Calculated properties

| Compound | Symmetry | Method | Result |
|---|---|---|---|
| C6HF3N4 | P212121 | r²SCAN + spin-orbit coupling | spin splitting of the valence band 0.00 meV; spin splitting Δ_CB 0.00 meV |
| ordered InBr0.5Cl0.5 | Amm2 | r²SCAN + spin-orbit coupling | spin splitting of the valence band 50 meV; spin splitting Δ_CB 5 meV |
| CsLiAc2S4 | Cmcm | r²SCAN + spin-orbit coupling | spin splitting of the valence band 0.00 meV; valence-band spin-splitting coefficient α 0.00 eV Å; spin splitting Δ_CB 0.00 meV; spin-splitting coefficient α_CB 0.00 eV Å |
| ZnAlON | Pmc21 | r²SCAN + spin-orbit coupling | spin splitting of the valence band 0.00 meV; valence-band spin-splitting coefficient α 0.05 eV Å; spin splitting Δ_CB 0.00 meV |
| BaCu2SiS4 | I222 | r²SCAN + spin-orbit coupling | spin splitting of the valence band 0.00 meV; valence-band spin-splitting coefficient α 0.06 eV Å; spin splitting Δ_CB 0.00 meV |
| Cs3Bi2ScS6 | C2/m | r²SCAN + spin-orbit coupling | spin splitting of the valence band 0.00 meV; valence-band spin-splitting coefficient α 0.00 eV Å; spin splitting Δ_CB 0.00 meV; spin-splitting coefficient α_CB 0.00 eV Å |
| MoN2 | P-6m2 | r²SCAN + spin-orbit coupling | spin splitting of the valence band 110 meV; spin splitting Δ_CB 6 meV |
| LiGa(NH2)4 | P21 | r²SCAN + spin-orbit coupling | spin splitting of the valence band 0.00 meV; spin splitting Δ_CB 0.00 meV |
| Cs2La2Ti3O10 | Fmm2 | r²SCAN + spin-orbit coupling | spin splitting of the valence band 0.00 meV; spin splitting Δ_CB 0.00 meV |
| La2Al2GeS8 | Cmc21 | r²SCAN + spin-orbit coupling | spin splitting of the valence band 0.00 meV; spin splitting Δ_CB 0.00 meV |
| Tl2Te3 | Cc | r²SCAN + spin-orbit coupling | spin splitting of the valence band 170 meV; spin splitting Δ_CB 120 meV |
| In2Se5 | C2/c | r²SCAN + spin-orbit coupling | spin splitting of the valence band 0.00 meV; valence-band spin-splitting coefficient α 0.00 eV Å; spin splitting Δ_CB 0.00 meV; spin-splitting coefficient α_CB 0.00 eV Å |
| HgSeCl | P-1 | r²SCAN + spin-orbit coupling | spin splitting of the valence band 0.00 meV; valence-band spin-splitting coefficient α 0.00 eV Å; spin splitting Δ_CB 0.00 meV; spin-splitting coefficient α_CB 0.00 eV Å |
| Rb4OF2 | Pbam | r²SCAN + spin-orbit coupling | spin splitting of the valence band 0.00 meV; valence-band spin-splitting coefficient α 0.00 eV Å; spin splitting Δ_CB 0.00 meV; spin-splitting coefficient α_CB 0.00 eV Å |
| Na2CaCeSe4 | P2/m | r²SCAN + spin-orbit coupling | spin splitting of the valence band 0.00 meV; valence-band spin-splitting coefficient α 0.00 eV Å; spin splitting Δ_CB 0.00 meV; spin-splitting coefficient α_CB 0.00 eV Å |
| C8H7ClO2 | P21/c | r²SCAN + spin-orbit coupling | spin splitting of the valence band 0.00 meV; valence-band spin-splitting coefficient α 0.00 eV Å; spin splitting Δ_CB 0.00 meV; spin-splitting coefficient α_CB 0.00 eV Å |
| K2PdF6 | P-3m1 | r²SCAN + spin-orbit coupling | spin splitting of the valence band 0.00 meV; valence-band spin-splitting coefficient α 0.00 eV Å; spin splitting Δ_CB 0.00 meV; spin-splitting coefficient α_CB 0.00 eV Å |
| Ca2PoI2 | P-3m1 | r²SCAN + spin-orbit coupling | spin splitting of the valence band 0.00 meV; valence-band spin-splitting coefficient α 0.00 eV Å; spin splitting Δ_CB 0.00 meV; spin-splitting coefficient α_CB 0.00 eV Å |
| Al2O3 | P-31c | r²SCAN + spin-orbit coupling | spin splitting of the valence band 0.00 meV; valence-band spin-splitting coefficient α 0.00 eV Å; spin splitting Δ_CB 0.00 meV; spin-splitting coefficient α_CB 0.00 eV Å |
| C11H12O7S | P21/m | r²SCAN + spin-orbit coupling | spin splitting of the valence band 0.00 meV; valence-band spin-splitting coefficient α 0.00 eV Å; spin splitting Δ_CB 0.00 meV; spin-splitting coefficient α_CB 0.00 eV Å |
| LiMgAl3H12 | P21/c | r²SCAN + spin-orbit coupling | spin splitting of the valence band 0.00 meV; valence-band spin-splitting coefficient α 0.00 eV Å; spin splitting Δ_CB 0.00 meV; spin-splitting coefficient α_CB 0.00 eV Å |
| NaTlS2 | R-3m | r²SCAN + spin-orbit coupling | spin splitting of the valence band 0.00 meV; valence-band spin-splitting coefficient α 0.00 eV Å; spin splitting Δ_CB 0.00 meV; spin-splitting coefficient α_CB 0.00 eV Å |
| Ca3(AsO4)2 | R-3m | r²SCAN + spin-orbit coupling | spin splitting of the valence band 0.00 meV; valence-band spin-splitting coefficient α 0.00 eV Å; spin splitting Δ_CB 0.00 meV; spin-splitting coefficient α_CB 0.00 eV Å |
| KNbF6 | P42/mcm | r²SCAN + spin-orbit coupling | spin splitting of the valence band 0.00 meV; valence-band spin-splitting coefficient α 0.00 eV Å; spin splitting Δ_CB 0.00 meV; spin-splitting coefficient α_CB 0.00 eV Å |